Zn2STe in P3m1, +3% uniaxial strain along [0001] | N12 | energy relative to the unstrained cell 6.338 meV/atom | uniaxial stress, positive in tension 3.044 GPa
Ti<sub>3</sub>Cu<sub>4</sub> in I4/mmm, tetragonal, +1% axial strain in the [001] direction | MACE-MPA-0 (machine-learned potential) | energy relative to the unstrained cell 0.528 meV/atom | uniaxial stress, positive in tension 1.158 GPa